Q: What does PBE+D3(BJ) give for BiSb₃Se₄Te₂ (Pm) (remark: without LO-TO splitting)?
A: The highest optical phonon frequency at Γ is 187 cm^-1.

Q: What does PBE give for the Zr₂CN(11-20) surface (R-3m) (film thickness 6.5 Å) (remark: doubtful)?
A: The density of states within about 0.2 eV of the Fermi energy is 0.494 states/eV per atom.

Task: estimate the PET-OMat-S (machine-learned potential) result for the orthorhombic nickel germanide(010) surface (film thickness 6.9 Å).
Answer: surface energy γ 1.36 J/m²

Task: estimate the PBEsol result for NbTa₂C₃ (I4/mmm).
Answer: density of states within about 0.2 eV of the Fermi energy 0.281 states/eV per atom

Q: What does PBE give for a (010) film of VNi2 (about 7 Å thick, with Cr for the outermost V)?
A: The E_vac − E_F is 4.53 eV.

Task: estimate the PBEsol result for Ga₃As₂Sb (Cc).
Answer: calculated energy gap 0.19 eV

Q: What does HSE06 give for the ZrSiC₂(11-20) surface (P3m1) (film thickness 6.6 Å) (remark: doubtful: the cells may differ in a second way, such as a distortion that only some of them made, so their differences needn't come from the stated change)?
A: The electron affinity (EA) is 2.72 eV.

Q: What does rev-vdW-DF2 give for Te_Pt[0] in PtSnTe₄ (P2/m) (24-atom cell, μ_i = μ_i(pure element))?
A: The E_form is 1.53 eV.

Task: estimate the HSE06@PBE result for a neutral P-on-As antisite (site 3 of 3) in Ga8PAs6Sb (Pmm2) (32-atom cell).
Answer: calculated largest eigenvalue gap in the neighborhood of the Fermi level 1.119 eV and calculated highest occupied to lowest unoccupied eigenvalue gap 1.119 eV

Q: What does LAK give for In3Al2GaN6 (P31m) (remark: doubtful: it includes the strain energy of another functional's geometry)?
A: The InAlN₂–InGaN₂ mixing energy (P3m1 endmembers as reference) is -2.400 meV per atom.

Q: What does PBE give for a sheet of ZrSe2 (P63/mmc) (5 layers) (remark: doubtful)?
A: The density of states within about 0.2 eV of the Fermi energy is 0.202 states/eV per atom.

Task: estimate the rev-vdW-DF2 result for Ga₄Te₂SeS (Cm).
Answer: formation energy from the elements -0.44 eV atom⁻¹

Task: estimate the PBEsol result for V_Hf[0] in HfO₂ (hafnium oxide) (P4₂/nmc) (24-atom supercell).
Answer: cell spin magnetic moment 4 Bohr magnetons and maximum local spin moment 0.546 Bohr magnetons

Q: What does PBE+D3(BJ) give for ZnTa₂S₄ (P-3m1) (remark: doubtful)?
A: The density of states within about 0.2 eV of the Fermi energy is 0.152 states/eV per atom.

Task: estimate the PBE+D3(BJ) result for AlInGa2Zn2O8 (Pm).
Answer: electron band mass 0.23 m₀

Q: What does r²SCAN+rVV10 give for the quartz-type germanium dioxide(0001) surface (film thickness 11.6 Å)?
A: The ionization potential is 8.78 eV.

Task: estimate the PBE result for a neutral S vacancy (site 1 of 2) in Sr2SeS (P4/nmm) (32-atom cell).
Answer: mean outward relaxation of the nearest neighbours around the defect 0.007 Å and maximum atomic displacement in the host lattice 0.031 Å

Q: What does PBE+D3(BJ) give for Bi_Te in 1T-platinum ditelluride (1 in every 18 substituted)?
A: The density of states within about 0.4 eV of the Fermi energy is 0.368 states/eV per atom.

Q: What does PBE give for the B2 cobalt aluminide(110) surface (film thickness 10.0 Å)?
A: The density of states within about 0.2 eV of the Fermi energy is 0.614 states/eV per atom.

Q: What does PBEsol give for V_N[0] (site 8 of 8) in ordered Ge₀.₅Si₂.₅N₄ (Pm) (28-atom cell, μ_i = μ_i(pure element)) (remark: doubtful)?
A: The E_form is 5.64 eV.

Q: What does PBEsol give for Cd_Al in hcp aluminum (1 in every 48 substituted) (remark: doubtful)?
A: The density of states within about 0.4 eV of the Fermi energy is 0.395 states/eV per atom.

Task: estimate the PBE result for Bi_Sn (next to 4 Ge) in ordered Sn₀.₂₅Si₀.₂₅Ge₀.₅ (P3m1) (1 in every 8 substituted).
Answer: lattice parameter a 4.195 Å, cell length c 13.74 Å, average distance from the dopant site to its 4 nearest neighbors 2.754 Å and change in average atomic volume 1.040 %

Q: What does r2SCAN give for the BiGaNiIr(100) surface (Pmn2₁) (film thickness 7.8 Å)?
A: The density of states within about 0.2 eV of the Fermi energy is 0.505 states/eV per atom.

Task: estimate the PBE result for the ordered Si₁.₅Ge₀.₅C(100) surface (I-4m2) (film thickness 6.6 Å).
Answer: E_vac − E_F 4.40 eV

Task: estimate the PET-OMat-S (machine-learned potential) result for V_Cu[0] (site 2 of 4) in Cu₇AgO₄ (P2/m) (24-atom cell, μ_i = μ_i(pure element)).
Answer: E_form 0.55 eV

Q: What does r2SCAN give for Os₂Sc (P6₃/mmc)?
A: The cell volume per atom is 16.5 Å3/atom.

Task: estimate the MACE-MPA-0+D3(BJ) (machine-learned potential) result for Li₄PCl (R-3m).
Answer: elastic stiffness c44 12.87 GPa

Task: estimate the SCAN result for Oᵢ[0] in NbTaC (P3m1) (27-atom cell, μ_i = μ_i(pure element)) (remark: doubtful: it includes the strain energy of another functional's geometry).
Answer: E_form -2.60 eV

Task: estimate the PBEsol result for Ru substituting for Co (site 6 of 10) in FeCo5 (Cm) (5% Ru).
Answer: density of states within about 0.4 eV of the Fermi energy 1.311 states/eV per atom, spin polarisation in the vicinity of the Fermi level -13.31 %, cell spin magnetic moment 37.07 Bohr magnetons and maximum local spin moment 2.323 Bohr magnetons

Q: What does PBEsol give for Zr substituting for Ti in beta-TiCl3 (P63/mcm) (25% Zr)?
A: The density of states within about 0.4 eV of the Fermi energy is 0.471 states/eV per atom.

Task: estimate the SevenNet-l3i5 (machine-learned potential) result for CuAlTe2 (R-3m).
Answer: formation energy from the elements -0.15 eV atom⁻¹

Task: estimate the AM05 result for Sn₂Ge₅C (Pm).
Answer: formation energy from the elements 0.54 eV atom⁻¹